Q: What does BEEF-vdW on rev-vdW-DF2 geometries give for an ordered monolayer of the carboxylic acid C12H25NO2 (R-COOH → RCOO* + ½ H2, R = 11-aminoundecyl) on Cu(111) (clean surface) (5.21 × 10¹⁴ molecules/cm², 2 per cell) (remark: this kind of calculation missed its lab check; such changes were mostly too negative)?
A: The ΔWF upon coating is -0.47 eV.